Relaxed structures from a DFT study of these cases:
- an O vacancy with added 2 H near the interface of orthorhombic HfO2(100) on amorphous SiO2
- an O vacancy near the interface of orthorhombic HfO2(100) on amorphous SiO2

They can include metastable forms and reference structures, such as a clean host or a free molecule. Learned potentials proposed many of the starting structures, and made any amorphous part.

A periodic cell (H2Hf50O173Si37, charge +4), relaxed in r2SCAN:
262
Lattice="11.2608 0 0 0.0512 11.2991 0 0 0 25.829" pbc="T T T"
O 11.146 10.245 0.023
O 6.692 1.085 0.132
O 2.838 6.025 0.161
O 4.903 7.663 0.203
O 9.254 1.906 0.316
O 0.299 6.752 0.329
O 7.209 8.838 0.28
O 4.821 4.121 0.45
O 2.436 10.922 0.385
Hf 2.417 1.838 0.908
Hf 9.066 4.108 0.926
Hf 1.063 4.939 0.883
Hf 3.521 9.279 1.035
Hf 11.239 8.581 1.148
Hf 4.601 5.886 1.236
Hf 6.793 10.694 1.226
Hf 5.882 2.779 1.343
Hf 10.428 0.607 1.41
Hf 8.185 7.379 1.388
O 4.223 1.577 1.793
O 10.859 3.691 1.841
O 8.747 10.683 1.757
O 6.532 6.17 1.875
O 1.832 8.422 1.903
O 7.679 3.32 2.423
O 2.029 3.396 2.434
O 5.343 10.062 2.424
O 0.947 1.089 2.454
O 9.895 7.899 2.541
O 8.854 5.582 2.579
O 4.151 7.9 2.644
O 6.483 1.016 2.716
O 3.273 5.575 2.677
O 11.004 10.182 2.669
O 0.737 6.096 2.964
O 7.483 8.583 3.036
O 9.774 1.604 3.128
O 5.308 3.924 3.084
O 3.025 10.667 3.055
Hf 4.604 0.509 3.573
Hf 0.275 2.831 3.571
Hf 7.021 5.083 3.608
Hf 2.408 7.289 3.571
Hf 9.23 9.656 3.667
Hf 5.623 8.554 3.941
Hf 7.929 1.806 3.979
Hf 3.424 4.041 3.978
Hf 10.269 6.271 3.973
Hf 1.265 10.828 3.953
O 3.477 1.934 4.489
O 10.309 4.207 4.531
O 5.796 6.485 4.499
O 1.26 8.734 4.532
O 8.055 11.042 4.536
O 0.517 1.277 5.035
O 9.532 8.067 5.043
O 7.284 3.548 5.064
O 2.736 5.795 5.115
O 5.039 10.315 5.054
O 1.666 3.526 5.22
O 8.425 5.798 5.204
O 10.657 10.331 5.247
O 6.132 1.297 5.295
O 3.92 8.048 5.274
O 4.643 4.231 5.746
O 6.905 8.784 5.727
O 9.123 2.004 5.78
O 0.151 6.492 5.751
O 2.434 11.017 5.768
Hf 2.305 1.778 6.235
Hf 9.086 4.058 6.234
Hf 4.559 6.301 6.223
Hf 0.065 8.585 6.214
Hf 6.819 10.854 6.222
Hf 8.089 7.38 6.529
Hf 10.345 0.618 6.554
Hf 5.861 2.868 6.606
Hf 1.359 5.096 6.601
Hf 3.645 9.629 6.597
O 6.393 6.201 7.134
O 4.115 1.729 7.236
O 10.891 3.939 7.204
O 1.885 8.538 7.2
O 8.635 10.783 7.157
O 0.836 1.116 7.615
O 9.841 7.928 7.639
O 7.621 3.429 7.715
O 3.139 5.628 7.682
O 5.419 10.199 7.722
O 8.767 5.645 7.827
O 11.006 10.145 7.806
O 6.516 1.154 7.92
O 1.994 3.355 7.912
O 4.253 7.944 7.891
O 5.268 3.938 8.437
O 0.757 6.238 8.362
O 7.493 8.488 8.377
O 3.091 10.764 8.421
O 9.754 1.708 8.461
Hf 2.47 7.375 8.82
Hf 9.158 9.712 8.782
Hf 4.744 0.644 8.897
Hf 0.193 2.845 8.894
Hf 6.928 5.2 8.859
Hf 10.16 6.378 9.125
Hf 1.226 10.773 9.09
Hf 5.698 8.654 9.248
Hf 7.9 1.919 9.27
Hf 3.441 4.013 9.255
O 5.656 6.594 9.71
O 1.263 8.715 9.806
O 10.399 4.375 9.911
O 8.16 11.177 9.914
O 3.556 1.928 10.002
O 0.648 1.177 10.145
O 2.715 5.767 10.217
O 9.56 8.135 10.231
O 10.612 10.359 10.304
O 7.299 3.692 10.387
O 8.392 5.942 10.38
O 5.014 10.428 10.417
O 6.179 1.435 10.565
O 1.621 3.463 10.568
O 3.786 8.159 10.614
O 6.924 8.931 10.989
O 9.138 2.185 11.143
O 4.615 4.291 11.06
O 0.109 6.622 11.089
O 2.244 10.763 11.133
Hf 11.189 8.681 11.309
Hf 4.453 6.342 11.414
Hf 2.229 1.524 11.469
Hf 9.008 4.256 11.486
Hf 10.066 0.484 11.643
Hf 6.876 10.962 11.625
Hf 1.203 5.123 11.665
Hf 8.13 7.501 11.827
Hf 5.94 3.028 12.013
Hf 3.796 9.714 11.963
O 6.349 6.289 12.161
O 10.852 3.962 12.523
O 8.599 10.999 12.557
O 0.365 1.432 12.666
O 2.756 6.003 12.724
O 9.794 8.175 12.829
O 3.559 0.748 12.873
O 11.104 10.192 12.904
O 8.78 5.768 12.971
O 6.19 1.248 13.06
O 1.937 3.29 13.217
O 7.48 3.765 13.177
O 4.595 7.687 13.155
O 5.342 10.305 13.164
Si 0.327 2.846 13.426
O 4.542 3.278 13.489
H 1.622 10.227 13.461
Si 6.069 7.148 13.596
O 7.27 8.177 13.563
O 2.355 9.62 13.732
Si 4.925 0.512 13.775
O 0.771 5.823 13.931
Si 10.264 9.229 13.98
Si 7.811 5.097 14.137
Si 3.218 3.429 14.345
Si 2.354 6.098 14.318
H 11.284 5.762 14.537
O 6.445 5.907 14.607
O 0.254 8.491 14.732
O 11.028 2.74 14.875
O 3.038 4.87 15.058
O 2.607 7.433 15.149
Si 1.78 8.805 15.115
O 9.198 9.626 15.101
O 4.804 0.698 15.375
O 2.849 2.293 15.42
O 8.732 4.973 15.445
O 0.366 0.33 15.917
Si 11.002 1.794 16.202
Si 4.103 1.832 16.366
O 9.472 7.352 16.375
O 4.987 3.201 16.477
O 1.839 9.6 16.493
O 9.449 1.588 16.562
Si 9.193 8.945 16.614
Si 9.363 5.776 16.733
O 10.787 5.04 17.008
Si 0.601 10.501 17.097
O 7.436 3.132 17.205
O 0.545 2.642 17.308
O 10.504 9.628 17.31
O 7.79 9.174 17.407
Si 5.989 3.64 17.696
O 3.671 1.38 17.847
Si 8.608 2.214 17.803
Si 11.033 3.831 18.108
O 6.055 5.211 18.105
O 8.589 5.583 18.098
O 1.006 11.253 18.45
O 7.94 1.019 18.637
O 9.656 3.139 18.636
Si 7.059 8.942 18.887
O 5.527 2.787 18.977
Si 7.289 5.838 19.002
O 5.443 9.073 19.146
Si 4.247 1.865 19.322
O 0.664 4.336 19.312
O 7.31 7.41 19.278
O 1.252 6.908 19.655
O 10.01 0.035 19.825
Si 8.423 0.143 19.911
O 7.787 9.985 19.879
Si 0.336 10.942 19.911
O 4.747 0.568 20.11
O 0.488 9.36 20.064
O 3.266 2.673 20.341
O 7.438 5.075 20.402
Si 1.152 5.446 20.351
O 3.046 8.754 20.358
Si 1.519 8.239 20.55
Si 4.654 8.791 20.567
O 2.622 5.117 20.898
O 0.97 0.467 21.096
O 8.059 0.938 21.241
O 5.073 4.344 21.156
O 5.147 7.428 21.3
Si 3.557 3.915 21.386
O 0.158 5.517 21.631
Si 4.703 0.187 21.691
Si 6.56 4.62 21.681
O 5.045 9.911 21.674
O 1.073 7.928 22.083
O 3.269 0.473 22.321
O 7.219 3.276 22.261
Si 7.265 1.68 22.399
Si 1.694 0.674 22.511
O 5.785 1.049 22.523
O 6.447 5.771 22.82
Si 0.421 6.613 22.796
Si 5.424 7.027 22.848
O 3.381 3.684 22.99
O 1.391 2.143 23.124
O 4.04 6.715 23.621
O 10.319 6.767 23.648
O 1.249 10.89 23.63
O 6.145 8.223 23.707
O 8.113 1.41 23.762
O 1.561 6.188 23.854
Si 2.523 2.851 24.078
Si 2.773 6.951 24.621
O 3.326 1.746 24.933
Si 7.898 1.923 25.242
Si 10.112 6.432 25.226
O 2.585 8.476 25.156
Si 5.851 8.685 25.202
Si 1.141 11.076 25.208
O 1.875 3.573 25.451
O 10.609 4.768 25.475
O 7.398 3.421 25.62
O 5.179 10.109 25.613
O 0.586 1.243 25.754
O 8.577 5.885 25.804
O 9.617 7.984 25.826

A periodic cell (H2Hf50O173Si37, charge +2), relaxed in r2SCAN:
262
Lattice="11.2608 0 0 0.0512 11.2991 0 0 0 25.829" pbc="T T T"
O 11.146 10.232 0.031
O 6.696 1.077 0.138
O 2.852 6.017 0.148
O 4.916 7.654 0.205
O 9.262 1.896 0.295
O 0.323 6.753 0.315
O 7.223 8.838 0.272
O 4.841 4.127 0.429
O 2.437 10.916 0.382
Hf 2.409 1.833 0.929
Hf 9.07 4.101 0.934
Hf 1.077 4.946 0.925
Hf 3.534 9.286 1.061
Hf 11.246 8.571 1.163
Hf 6.801 10.687 1.239
Hf 5.877 2.78 1.344
Hf 4.607 5.879 1.251
Hf 10.424 0.606 1.421
Hf 8.191 7.372 1.39
O 4.225 1.577 1.783
O 10.864 3.676 1.835
O 8.752 10.689 1.751
O 6.543 6.171 1.866
O 1.845 8.411 1.888
O 0.95 1.08 2.445
O 7.677 3.309 2.413
O 2.024 3.384 2.435
O 5.329 10.044 2.4
O 9.896 7.89 2.54
O 8.858 5.576 2.571
O 4.154 7.877 2.637
O 6.474 1.004 2.722
O 3.242 5.558 2.653
O 11.001 10.179 2.666
O 0.731 6.09 2.944
O 7.487 8.6 3.009
O 3.024 10.659 3.025
O 9.771 1.605 3.119
O 5.304 3.947 3.055
Hf 4.6 0.497 3.583
Hf 0.272 2.827 3.589
Hf 7.031 5.081 3.619
Hf 2.417 7.283 3.585
Hf 9.24 9.649 3.683
Hf 5.634 8.546 3.942
Hf 7.926 1.801 3.996
Hf 3.429 4.041 3.99
Hf 10.271 6.266 3.987
Hf 1.265 10.825 3.956
O 3.487 1.939 4.467
O 10.307 4.207 4.517
O 5.802 6.48 4.478
O 1.255 8.732 4.5
O 8.075 11.041 4.532
O 0.514 1.272 5.011
O 9.538 8.064 5.038
O 5.051 10.304 5.02
O 7.28 3.547 5.051
O 2.744 5.789 5.101
O 1.674 3.521 5.213
O 8.435 5.798 5.199
O 3.927 8.037 5.244
O 10.671 10.327 5.245
O 6.156 1.282 5.31
O 4.658 4.229 5.728
O 0.169 6.493 5.728
O 6.921 8.776 5.696
O 2.453 11.022 5.727
O 9.126 2.01 5.763
Hf 2.305 1.775 6.243
Hf 4.569 6.303 6.237
Hf 0.077 8.585 6.226
Hf 6.84 10.837 6.249
Hf 9.08 4.064 6.255
Hf 10.323 0.615 6.569
Hf 5.856 2.857 6.627
Hf 1.363 5.096 6.614
Hf 8.104 7.388 6.558
Hf 3.649 9.624 6.583
O 6.411 6.195 7.111
O 1.911 8.508 7.135
O 4.117 1.733 7.206
O 10.899 3.94 7.168
O 8.642 10.778 7.176
O 0.825 1.119 7.571
O 9.873 7.926 7.627
O 7.626 3.42 7.706
O 3.151 5.615 7.661
O 5.409 10.189 7.657
O 8.779 5.657 7.83
O 4.269 7.927 7.847
O 11.002 10.155 7.803
O 1.99 3.352 7.908
O 6.514 1.141 7.954
O 0.773 6.226 8.346
O 7.513 8.513 8.342
O 9.744 1.73 8.439
O 5.271 3.936 8.418
O 3.079 10.765 8.369
Hf 2.487 7.374 8.816
Hf 4.737 0.616 8.918
Hf 0.176 2.865 8.899
Hf 6.954 5.19 8.863
Hf 9.209 9.693 8.86
Hf 1.218 10.793 9.081
Hf 10.183 6.425 9.165
Hf 5.707 8.657 9.239
Hf 7.905 1.905 9.318
Hf 3.448 3.989 9.259
O 5.684 6.566 9.674
O 1.248 8.732 9.673
O 10.362 4.37 9.874
O 3.552 1.93 9.986
O 8.259 11.203 9.979
O 0.658 1.213 10.074
O 2.743 5.759 10.2
O 9.579 8.138 10.218
O 5.073 10.392 10.279
O 7.288 3.691 10.389
O 8.403 5.947 10.383
O 10.698 10.341 10.363
O 3.842 8.116 10.512
O 6.177 1.418 10.604
O 1.617 3.498 10.577
O 6.96 8.912 10.95
O 4.64 4.267 11.038
O 0.118 6.625 11.05
O 2.247 10.791 11.094
O 9.135 2.208 11.155
Hf 4.492 6.322 11.384
Hf 0.25 8.712 11.446
Hf 2.177 1.544 11.455
Hf 9.016 4.264 11.478
Hf 9.938 0.412 11.658
Hf 1.262 5.189 11.683
Hf 6.711 10.904 11.658
Hf 8.232 7.543 11.799
Hf 3.44 9.447 12.019
Hf 5.918 3.027 12.065
O 6.391 6.324 12.126
O 10.848 4.044 12.517
O 0.31 1.502 12.574
O 8.444 11.014 12.589
O 2.911 5.84 12.756
O 9.916 8.167 12.842
O 3.373 0.973 13.012
O 8.792 5.797 12.979
O 11.009 10.321 12.967
O 6.042 1.243 13.095
O 4.596 7.673 13.123
O 5.096 10.334 13.081
O 1.893 3.362 13.247
O 7.472 3.787 13.193
Si 0.296 2.885 13.382
O 4.541 3.419 13.538
Si 6.101 7.197 13.535
O 7.282 8.252 13.506
Si 4.749 0.506 13.765
O 0.812 5.953 13.863
Si 10.277 9.278 13.985
Si 7.812 5.131 14.126
H 0.074 6.497 14.165
O 2.577 9.942 14.187
H 2.25 10.856 14.212
Si 2.401 6.188 14.285
Si 3.182 3.521 14.354
O 6.472 5.984 14.587
O 10.996 2.692 14.831
O 0.281 8.593 14.779
O 2.956 4.94 15.119
O 2.631 7.524 15.13
O 9.167 9.6 15.1
Si 1.8 8.9 15.223
O 4.699 0.675 15.39
O 2.832 2.386 15.453
O 8.697 4.969 15.462
O 0.394 0.297 15.93
Si 11.028 1.777 16.163
Si 4.07 1.85 16.362
O 9.478 7.344 16.396
O 5.025 3.168 16.502
O 9.483 1.557 16.559
Si 9.141 8.93 16.601
Si 9.37 5.759 16.726
O 1.733 9.515 16.709
O 10.786 5.027 17.025
Si 0.509 10.498 17.161
O 0.568 2.644 17.26
O 7.47 3.085 17.256
O 7.719 9.123 17.38
O 10.377 9.679 17.363
Si 6.016 3.587 17.721
Si 8.659 2.168 17.812
O 3.635 1.41 17.859
Si 11.06 3.81 18.09
O 6.07 5.159 18.129
O 8.603 5.565 18.105
O 0.777 0.056 18.482
O 8.024 0.942 18.627
O 9.705 3.09 18.65
Si 7.019 8.898 18.865
O 5.546 2.739 19.008
Si 7.303 5.803 19.006
O 5.407 9.034 19.138
Si 4.232 1.855 19.33
O 0.693 4.308 19.305
O 7.284 7.374 19.279
O 1.258 6.888 19.65
Si 8.382 0.086 19.947
O 7.736 9.938 19.867
O 0.547 9.363 20.001
Si 0.297 10.941 19.964
O 4.697 0.541 20.117
O 10.006 11.227 20.073
Si 1.158 5.426 20.346
O 3.276 2.673 20.367
O 7.46 5.054 20.418
O 3.055 8.716 20.399
Si 1.521 8.221 20.54
Si 4.662 8.77 20.581
O 2.626 5.114 20.911
O 0.977 0.468 21.115
O 7.915 0.922 21.215
O 5.076 4.361 21.167
O 5.176 7.417 21.311
Si 3.565 3.918 21.406
O 0.162 5.504 21.624
Si 4.677 0.171 21.701
Si 6.567 4.62 21.692
O 5.064 9.902 21.673
O 1.017 7.937 22.057
O 3.247 0.419 22.346
O 7.198 3.27 22.285
Si 7.206 1.673 22.418
Si 1.683 0.669 22.538
O 5.716 1.068 22.55
O 6.472 5.769 22.831
Si 0.417 6.607 22.789
Si 5.443 7.022 22.863
O 3.388 3.684 23.007
O 1.4 2.147 23.133
O 4.057 6.704 23.619
O 10.321 6.744 23.647
O 1.217 10.887 23.641
O 6.158 8.223 23.713
O 8.083 1.385 23.756
O 1.582 6.207 23.824
Si 2.527 2.852 24.102
Si 2.788 6.955 24.623
O 3.326 1.737 24.941
O 2.611 8.48 25.142
Si 7.898 1.913 25.243
Si 10.127 6.42 25.235
Si 5.858 8.683 25.211
Si 1.135 11.067 25.224
O 1.881 3.572 25.468
O 10.625 4.767 25.489
O 7.406 3.414 25.607
O 5.186 10.107 25.606
O 0.584 1.238 25.753
O 8.586 5.876 25.798
O 9.63 7.972 25.825

A periodic cell (H2Hf50O173Si37, charge +2), relaxed in r2SCAN:
262
Lattice="11.2608 0 0 0.0512 11.2991 0 0 0 25.829" pbc="T T T"
O 11.137 10.236 0.023
O 6.681 1.084 0.134
O 2.844 6.017 0.163
O 4.909 7.648 0.202
O 9.247 1.908 0.301
O 0.307 6.754 0.325
O 7.212 8.838 0.266
O 4.824 4.131 0.434
O 2.427 10.915 0.379
Hf 2.397 1.838 0.923
Hf 9.056 4.11 0.933
Hf 1.062 4.943 0.912
Hf 3.522 9.282 1.047
Hf 11.235 8.579 1.161
Hf 6.785 10.689 1.228
Hf 5.864 2.785 1.345
Hf 4.597 5.881 1.262
Hf 10.413 0.611 1.414
Hf 8.181 7.379 1.389
O 8.738 10.694 1.745
O 4.211 1.583 1.782
O 10.85 3.685 1.833
O 6.534 6.175 1.869
O 1.832 8.417 1.889
O 0.936 1.089 2.439
O 7.662 3.319 2.413
O 2.012 3.396 2.433
O 5.315 10.054 2.394
O 9.885 7.898 2.539
O 8.848 5.585 2.573
O 4.143 7.885 2.631
O 6.461 1.009 2.716
O 3.239 5.569 2.675
O 10.989 10.186 2.661
O 0.722 6.098 2.958
O 7.472 8.606 3.007
O 3.009 10.668 3.031
O 9.758 1.611 3.113
O 5.288 3.953 3.06
Hf 4.585 0.506 3.579
Hf 0.259 2.835 3.585
Hf 7.016 5.09 3.621
Hf 2.405 7.292 3.586
Hf 9.225 9.657 3.678
Hf 5.617 8.556 3.937
Hf 7.911 1.807 3.987
Hf 3.411 4.05 4.001
Hf 10.26 6.272 3.99
Hf 1.25 10.833 3.953
O 3.465 1.945 4.465
O 10.29 4.21 4.514
O 5.786 6.49 4.483
O 1.236 8.735 4.504
O 8.059 11.048 4.53
O 0.499 1.28 5.005
O 7.263 3.552 5.047
O 9.522 8.069 5.034
O 5.033 10.314 5.019
O 2.722 5.803 5.124
O 1.657 3.535 5.228
O 8.418 5.802 5.199
O 3.909 8.049 5.238
O 10.654 10.333 5.236
O 6.136 1.292 5.301
O 4.636 4.24 5.737
O 6.9 8.788 5.695
O 2.429 11.025 5.732
O 9.108 2.015 5.756
O 0.144 6.492 5.755
Hf 2.288 1.78 6.244
Hf 9.063 4.065 6.246
Hf 4.545 6.317 6.243
Hf 0.061 8.591 6.224
Hf 6.821 10.85 6.244
Hf 8.073 7.398 6.547
Hf 10.303 0.616 6.559
Hf 5.836 2.863 6.622
Hf 1.35 5.105 6.641
Hf 3.632 9.63 6.583
O 6.389 6.194 7.108
O 1.896 8.504 7.145
O 4.098 1.734 7.197
O 10.881 3.957 7.17
O 8.623 10.777 7.173
O 0.803 1.12 7.559
O 9.846 7.925 7.615
O 7.603 3.432 7.697
O 3.137 5.629 7.702
O 5.394 10.196 7.656
O 8.752 5.662 7.819
O 4.26 7.936 7.839
O 10.976 10.151 7.787
O 6.498 1.151 7.941
O 1.968 3.362 7.931
O 7.498 8.5 8.349
O 9.727 1.748 8.422
O 5.25 3.929 8.428
O 0.757 6.22 8.418
O 3.063 10.759 8.38
Hf 2.489 7.395 8.846
Hf 4.724 0.624 8.919
Hf 0.152 2.868 8.9
Hf 6.92 5.199 8.866
Hf 9.179 9.692 8.86
Hf 10.132 6.416 9.116
Hf 1.19 10.789 9.058
Hf 5.672 8.68 9.249
Hf 7.883 1.918 9.303
Hf 3.437 3.992 9.285
O 5.662 6.573 9.675
O 1.179 8.702 9.652
O 10.344 4.38 9.86
O 3.522 1.921 9.972
O 8.236 11.225 9.95
O 0.652 1.217 10.05
O 9.649 8.125 10.226
O 2.695 5.779 10.268
O 5.072 10.419 10.283
O 10.66 10.389 10.325
O 7.28 3.707 10.38
O 8.393 5.97 10.37
O 3.848 8.141 10.51
O 6.157 1.451 10.595
O 1.638 3.479 10.626
O 6.983 8.941 10.921
O 4.619 4.289 11.05
O 9.132 2.226 11.136
O 2.111 10.715 11.115
O 0.03 6.558 11.307
Hf 4.487 6.375 11.402
Hf 2.167 1.478 11.459
Hf 9.007 4.266 11.457
Hf 0.277 8.84 11.457
Hf 9.932 0.442 11.649
Hf 6.707 10.94 11.649
Hf 1.406 5.097 11.797
Hf 8.217 7.588 11.78
Hf 5.9 3.036 12.078
O 6.408 6.359 12.115
H 10.685 6.562 12.079
Hf 3.391 9.491 12.155
O 10.859 4.059 12.526
O 0.311 1.524 12.566
O 8.451 11.031 12.569
O 9.958 8.175 12.828
O 3.474 0.944 12.886
O 3.006 5.784 12.868
O 8.829 5.82 12.947
O 11.006 10.345 12.943
O 6.074 1.264 13.102
O 4.622 7.69 13.127
O 5.219 10.321 13.08
O 7.483 3.819 13.163
O 1.881 3.393 13.291
Si 0.278 2.887 13.405
Si 6.125 7.22 13.535
O 7.317 8.264 13.502
O 4.535 3.404 13.555
Si 4.788 0.474 13.755
O 0.87 5.939 13.967
Si 10.351 9.274 13.995
O 2.713 9.828 14.025
Si 7.845 5.151 14.103
H 0.228 6.583 14.304
Si 3.194 3.497 14.401
Si 2.467 6.153 14.397
O 6.509 6.001 14.575
O 0.387 8.597 14.716
O 10.958 2.676 14.842
Si 1.948 8.946 15.107
O 9.239 9.589 15.107
O 2.988 4.883 15.219
O 2.678 7.485 15.218
O 4.721 0.651 15.373
O 2.819 2.316 15.433
O 8.735 4.961 15.426
O 0.349 0.288 15.932
Si 10.985 1.752 16.177
Si 4.062 1.798 16.35
O 9.527 7.324 16.364
O 4.99 3.143 16.484
O 9.437 1.546 16.575
Si 9.221 8.912 16.608
O 1.846 9.568 16.6
Si 9.387 5.748 16.704
O 10.788 5.005 17.034
Si 0.603 10.469 17.116
O 7.438 3.1 17.233
O 0.528 2.609 17.282
O 7.8 9.111 17.395
O 10.488 9.614 17.355
Si 5.979 3.593 17.695
O 3.635 1.371 17.85
Si 8.611 2.177 17.814
Si 11.033 3.788 18.104
O 6.039 5.168 18.098
O 8.574 5.571 18.058
O 0.958 11.271 18.468
O 7.943 0.981 18.652
O 9.659 3.099 18.652
Si 7.058 8.898 18.866
O 5.514 2.755 18.989
Si 7.282 5.8 18.972
O 5.442 9.046 19.135
Si 4.221 1.844 19.315
O 0.663 4.29 19.321
O 7.285 7.367 19.277
O 1.235 6.88 19.652
Si 8.404 0.098 19.924
O 7.78 9.936 19.869
Si 0.323 10.929 19.924
O 10.04 11.292 19.902
O 4.71 0.542 20.107
O 0.502 9.348 20.067
Si 1.142 5.416 20.346
O 3.05 8.714 20.349
O 3.257 2.655 20.352
O 7.438 5.035 20.376
Si 1.519 8.212 20.539
Si 4.658 8.768 20.556
O 2.615 5.101 20.897
O 0.96 0.461 21.105
O 8.003 0.884 21.25
O 5.062 4.339 21.155
O 5.154 7.412 21.299
Si 3.549 3.901 21.39
O 0.158 5.494 21.635
Si 4.678 0.167 21.688
Si 6.558 4.602 21.66
O 5.04 9.893 21.664
O 1.075 7.905 22.073
O 7.205 3.252 22.241
O 3.249 0.439 22.331
Si 7.233 1.657 22.402
Si 1.678 0.665 22.521
O 5.746 1.043 22.525
O 6.464 5.756 22.798
Si 0.43 6.594 22.798
Si 5.432 7.007 22.847
O 3.373 3.673 22.993
O 1.385 2.139 23.126
O 4.052 6.685 23.619
O 10.329 6.757 23.648
O 1.224 10.883 23.634
O 6.148 8.205 23.706
O 8.084 1.4 23.762
O 1.576 6.176 23.848
Si 2.512 2.847 24.09
Si 2.787 6.94 24.625
O 3.312 1.738 24.937
O 2.606 8.468 25.138
Si 7.884 1.924 25.245
Si 10.117 6.428 25.232
Si 5.849 8.674 25.201
Si 1.128 11.07 25.215
O 1.867 3.572 25.458
O 10.61 4.771 25.482
O 7.389 3.423 25.61
O 5.176 10.099 25.595
O 0.574 1.24 25.746
O 8.575 5.884 25.796
O 9.62 7.979 25.823
